DFT results

pristine Ir(111), surface Ir atom (bonded to 9 Ir, and to C of the adsorbate; 0.1 Å above the adsorbate-free surface's top heavy atom) beside reacted MgCp2 (split into C5H5Mg (on Ir) and C5H5 (on Ir)), at a coverage of 0.98/nm² by r2SCAN+rVV10 (remark: other products may be lower) -> minimum bond distance r_min(Ir–Ir) 2.67 Å, longest Ir-Ir bond distance 2.77 Å, Ir–C(ads) bond length 2.11 Å